Computed values

Task: estimate the r²SCAN result for TiGeSi in Cmcm.
Answer: V/N 15.2 Å^3/atom

Task: estimate the linear response in PBEsol result for MoP in P-6m2.
Answer: electron-phonon interaction constant λ 0.27